DFT results

## Ag2Bi2S3Te3 [Cm]
HSE03 results
calculated electronic band gap: 0.23 eV